Calculated properties

* claudetite II (As2O3): r2SCAN+rVV10 effective mass of electrons in the layer plane 0.82 m0, conduction-band density-of-states effective mass 1.8 m0, effective density of states for electrons at T = 300 K 6e+19 per cm³, energy offset of the second conduction band from the first 0.24 eV, hole effective mass 1.7 m0, in-plane hole effective mass 1.6 m0
* sulvanite-type Cu3TaSe4 (#215): DFT-r2SCAN energy separation ΔE to the next valence band 0.00 eV
* CaCd2O3 (P-3m1): r2SCAN shifted to the HSE06 gap calculated blueshift of the absorption onset from the bandgap 0.84 eV, threshold energy for direct absorption of 10 per micrometer 3.40 eV, direct-transition absorption coefficient α(589 nm) 0.00 per μm, maximum theoretical PV efficiency for a 0.5-micrometer-thick absorber (direct absorption only) 4.6 %
* C2H10ClFeN6O3S2 (P-1): r2SCAN+rVV10 shortest O–H bond length 0.97 angstrom, shortest N–H bond length 1.01 angstrom, shortest O–N bond length 1.16 angstrom, shortest C–N bond length 1.32 angstrom, shortest Fe–N bond length 1.66 angstrom, shortest C–S bond length 1.74 angstrom
* hexagonal rubidium mercury fluoride (RbHg3F9) (#191): DFT-r2SCAN Rb 4p orbital occupancy per atom 6.0, band center ε_4p − E_F of occupied Rb states -8.87 eV, Hg 5d orbital occupancy per atom 9.6, band center ε_5d − E_F of occupied Hg states -4.79 eV, F 2p orbital occupancy per atom 5.7, band center ε_2p − E_F of occupied F states -2.77 eV
* tetragonal intermetallic SrNi2Sn2 (#129): DFT-r2SCAN mean Sr Bader volume 18.6 Å3, mean Ni Bader volume 17.8 Å3, mean Sn Bader volume 24.7 Å3
* triclinic intermetallic Mg2In4Bi3 (#2): r2SCAN+rVV10 density of states at the Fermi energy 0.39 per eV per atom
* hexagonal rubidium neptunium sulfide (RbNpS2) (#194): r2SCAN+rVV10 shifted to the HSE06 gap static refractive index n(0) 2.45, ε_∞ 5.98, optical birefringence (λ → ∞) 0.601, birefringence value (Δn) at λ = 589 nm 0.302, threshold energy for direct absorption of 1 per micrometer 1.40 eV, calculated blueshift of the absorption onset from the bandgap 0.03 eV
* orthorhombic intermetallic Ba3Cu3Ga8 (#71): DFT-r2SCAN mean atomic volume 22.0 Å3/atom
* orthorhombic lithium uranium sulfide (Li2US4) (#74): r2SCAN shifted to the HSE06 gap with spin–orbit coupling calculated blueshift of the absorption onset from the bandgap 0.18 eV, threshold energy for direct absorption of 10 per micrometer 1.70 eV, direct-transition absorption coefficient α(589 nm) 13 per μm, maximum theoretical PV efficiency for a 0.5-micrometer-thick absorber (direct absorption only) 27.8 %
* orthorhombic Ba3GaS4Cl (#62): r2SCAN+rVV10 electric field gradient V_zz at Ga -2.72 ×10²¹ V/m², (V_xx − V_yy)/V_zz at the Ga site 0.33, size of the Ga NMR quadrupolar coupling C_Q 11.3 MHz, highest Ga NQR frequency 5.73 MHz, electric field gradient V_zz at Cl 2.18 ×10²¹ V/m², (V_xx − V_yy)/V_zz at the Cl site 0.94
* orthorhombic hafnium molybdenum nitride (HfMoN2) (#62): DFT-r2SCAN 5d-projected local density of states at the Fermi level per eV per hafnium atom 0.22, 4d-projected local density of states at the Fermi level per eV per molybdenum atom 0.53, 2p-projected local density of states at the Fermi level per eV per nitrogen atom 0.089